DFT results

Crystal	Space group	Method	Mean atomic volume [Å^3/atom]
Ca3Cu3Si	C2/m	r²SCAN	22
Li2DyNpO6	R-3	r²SCAN	12
monoclinic Ta2Co2O7	C2/m	r²SCAN+U	13
monoclinic Nb4SrO8	Cm	r²SCAN	13
Ba3MnPuS6	R-3c	r²SCAN+rVV10	26
rhombohedral SnCdTl2Br6	R3	r²SCAN+rVV10	34
Hf2Ni4ZnGa	P-3m1	r²SCAN	14
monoclinic Al2ZnAu8	C2/m	r²SCAN	17
Tm5Zr3Ni16As12	P-62m	r²SCAN	15
monoclinic C10H10Ag3N3O12S2	Pc	r²SCAN+rVV10	11
Hf3CuAl3Ge2	P-62m	r²SCAN	17
orthorhombic CuSrGe	Imm2	r²SCAN	22
monoclinic Zr3MgSc6	P2_1/m	r²SCAN	24
orthorhombic GaZnCuMn	Pmmm	r²SCAN	13
tetragonal Ga2CaSr2	P4/mbm	r²SCAN	33
tetragonal CuNiLa2C	P4/mmm	r²SCAN	21